{"formula": "gaseous WHCl4⁺", "case": "singlet, cation of: tetrachlorohydridotungsten", "xc": "r2SCAN-D4//ωB97X-D3(BJ)", "relative electronic energy of the triplet (singlet = 0) [eV]": 0.98}